Simulation summary

CCSD(T)//PBE0-D3(BJ) predicts that the gas-phase reaction HfCp2(OEt)2 → HfCp2(OEt) + OEt (remark: not checked against measurements) has a BDE at 298 K of 434.0 kJ mol⁻¹.
detailed balance with unit sticking on r2SCAN+rVV10//rev-vdW-DF2 gives the MoO2Br/Mo(110) adsorption system (remark: the same calculation in rev-vdW-DF2 missed its lab check on binding energies; some starts fell apart, so it may be short-lived) a log10 of the desorption rate constant in s⁻¹ at 200 °C of -45.1, a log10 of the desorption rate constant in s⁻¹ at 300 °C of -34.0 and a log10 of the desorption rate constant in s⁻¹ at 400 °C of -26.2.
LAK on r2SCAN geometries gives an O atom (neighbours Zn at 1.94 Å (which has 4 O), In at 2.09 Å (5 O), Zn at 2.10 Å (4 O), In at 2.23 Å (5 O); 2.66 Å from the defect) at interstitial H (charge 0; as H on metal; nearest metals Zn at 1.8 Å, Ga at 3.1 Å, Zn at 3.2 Å, In at 3.2 Å and In at 3.3 Å) in low-density amorphous InGaZnO4 (5.24 g/cm³) (remark: a learned potential made the glass; this form is never the stable one in HSE06) a s contribution to the local spin moment in the PAW sphere of 0.002 electrons and an α minus β p-electron population in the atom's PAW sphere of 0.047 electrons.
r2SCAN with HSE06 band edges predicts that an antimony-on-lanthanum substitution (Sb_La) in rhombohedral lanthanum aluminum oxide in R-3c (remark: a further charge may be stable) has a most positive thermodynamically stable charge state of 2 e and a lowest value of q among the stable charge states of 0.00 e.
RPBE on r2SCAN geometries gives vacancy-mediated migration of nickel in TiSi2 (titanium disilicide) in Fddd (replacing titanium, with a titanium-site vacancy as its partner, axes labelled in order of increasing length a, b, c) (remark: not checked against measurements; an upper bound; may be too low, as another hop didn't converge; activation energies built on it missed their lab check) a diffusion barrier along [110] of 3.81 eV and a highest transition-state energy among the impurity hops, referenced to the ground-state impurity–vacancy complex of 2.80 eV.
PBE0-D3(BJ)//ωB97X-D3(BJ) predicts that the gas-phase dissociative electron attachment e⁻ + ZnMe(SiCl3) → ZnMe + SiCl3⁻ (remark: not checked against measurements) has a 0 K thermochemical limit for the reaction of 0.20 eV.
r2SCAN+rVV10 predicts that one H2O molecule in HfO2 with an amorphous structure (static geometry at the minimum-energy site of one simulation cell, centre 2.21 Å from the closest atom of the guest-free glass, closest contact H···O = 1.47 Å) (remark: a learned potential made the glass; bonds of the glass change; for the intact gas, which may also react with the glass) has a highest harmonic frequency of the guest (host atoms fixed) of 3230 1/cm, a 2nd highest harmonic frequency of the guest (host atoms fixed) of 2480 1/cm, an ω_harm of the guest (3rd highest mode, fixed host) of 1650 1/cm, a 4th highest harmonic vibrational wavenumber of the guest in the rigid glass of 1150 1/cm, a 5th highest harmonic vibrational wavenumber of the guest in the rigid glass of 980 1/cm and a 6th highest harmonic vibrational wavenumber of the guest in the rigid glass of 880 1/cm.
HSE06 on r2SCAN geometries gives a Zn atom (bonded to 3 O; to 4 O without the defect; 3.77 Å from the defect) at interstitial H (charge -1; as a hydroxyl; nearest metals Zn at 2.5 Å, In at 2.6 Å, In at 2.6 Å, Ga at 2.7 Å and Zn at 2.9 Å) in amorphous 5:1:6 indium-gallium-zinc oxide (remark: such values missed their lab check; a learned potential made the glass; it may ionize in a larger cell; metals trap two of the electrons, and in HSE06 such forms are almost never as stable as charge +1) a QCC C_Q for Zn-67 of 51.3 MHz.
ωB97M-V with measured sublimation enthalpies and rev-vdW-DF2's formation energy of the solid predicts that WSi2(s) formation via WCl6(g) + 5/2 Si2H6(g) → WSi2(s) + 3 SiCl2(g) + 15/2 H2(g) (remark: this method missed its lab check) has a reaction enthalpy at 298 K of -2.68 eV.
HSE predicts that wurtzite BeO doped with 16.7% Zn on the cation sites (unstressed, disorder represented by a single Be40Zn8O48 quasirandom cell) (remark: not checked against measurements) has a clamped static relative permittivity perpendicular to the c axis of 7.43, a static dielectric constant parallel to c at constant strain, ε_∥^S of 8.36, an ε∞ (E ⊥ c) of 3.08 and an ε_∞,∥ of 3.14.
DFT-LDA predicts that Ga+Ta co-substituted HfO2 with the tetragonal P42/nmc structure (cation-site fractions: 12.5% Ga, 12.5% Ta) (unstressed, disorder represented by a single Hf24Ga4Ta4O64 quasirandom cell) (remark: not checked against measurements; the tetragonal cell is distorted, and is tetragonal only on average) has a shortest edge length of the pseudo-cubic unit cell of 4.963 angstrom, an intermediate axis length of the pseudocubic unit cell of 4.989 angstrom and a long-axis lattice parameter of the pseudocubic cell of 5.143 angstrom.
RPA+rSE@PBEsol//r2SCAN+rVV10 gives SiMe3(OMe) adsorbed on hydroxylated anatase TiO2(001), with 4.7 terminal OH per nm² (undissociated, 0.78 molecules/nm²) (remark: not checked against measurements; the real surface's reconstruction is left out) an E_ads (negative for stable adsorption) of -0.89 eV.